Simulation summary

Si(001)-(2×1) with SB steps having rebonded edges and H passivation away from the reaction site, reaction GeH3C4H9(g) → GeH2C4H9* + H* (dissociative adsorption) at two neighbouring rebonded atoms at a step's foot (bare Si and bare Si), cell cross-section 4.73 nm² parallel to the surface by RPBE//r2SCAN+rVV10 (remark: not checked against measurements) -> pre-reaction adsorption energy, negative when bound 0.04 eV, reaction energy ΔE, separated reactants → product -2.04 eV